formula, symmetry, system, theory, remark, result
(NixFe1−x)2GeO4 (x = 0.25), "Fd-3m, #227", randomly mixed alloy, r²SCAN+U, -, atomic volume 10.5 Å3/atom
AgZnGaS3, Cm, Ag on Zn's site, r²SCAN with HSE06 band edges, -, unpaired-electron count n_unp at a net charge of 0 1; unpaired-electron count n_unp at a net charge of -1 0.00
CeRu4P12 (cerium ruthenium phosphide), "Im-3, #204", "(110) surface plane, top layer P, then 2 P", r2SCAN, -, work function Φ 4.62 eV
strontium magnesium tantalate, "P-3m1, #164", "(01-12) surface plane, top layer a half-occupied layer of O, then SrTaO", r2SCAN, -, "surface relaxation Δz of the outer O atoms (relative to the slab center, outward positive) 0.27 Å"
Cd5OS4, "I-4m2, #119", "sulfur antisite on the cadmium site (SCd), Wyckoff position 4e (0, 0, 0.22), at the chemical potential limit most favorable to the defect", r²SCAN with HSE06 band edges, further charges may be stable, ΔH_f (E_F = E_VBM + E_g/2) 3.00 eV
magnesium chromate(VI), "Cmcm, #63", hydrogen interstitial (H_i), r²SCAN with HSE06 band edges, -, unpaired-electron count n_unp at a net charge of +1 0.00; unpaired-electron count n_unp at a net charge of 0 1
cesium europium tribromide, "Pnma, #62", "(001) surface plane, top layer 2 Br, then Br, from the bulk band edges", HSE06, -, electron affinity χ 1.95 eV
Li7TaO6 (lithium tantalum oxide), "R3, #146", lithium interstitial (Li_i), HSE06, further charges may be stable, (+/0) thermodynamic transition level above the valence band edge 5.39 eV; donor ionization energy (+/0) 0.71 eV
zinc-blende gallium monoarsenide, -, substitutional ruthenium on the gallium site (RuGa), DD-RSH-CAM, -, "spectral width of the emission at T = 300 K (e⁻ capture, initial q = +1) 0.26 eV"
tetragonal copper manganese arsenide, -, "(001) surface plane, top layer Mn, then As", r2SCAN, -, γ_surf 0.81 J/m^2
hafnon (hafnium(IV) silicate), -, substitutional yttrium on the hafnium site paired with a silicon antisite on the hafnium site (YHf–SiHf), PBE0, the host may rearrange around Si_Hf–Y_Hf(+1), (+/0) thermodynamic transition level above the valence band edge 0.98 eV
CaMg3SiN4, I41/a, "(110) surface, ending in Ca over Ca and N, from the bulk band edges", HSE06, -, electron affinity χ 0.24 eV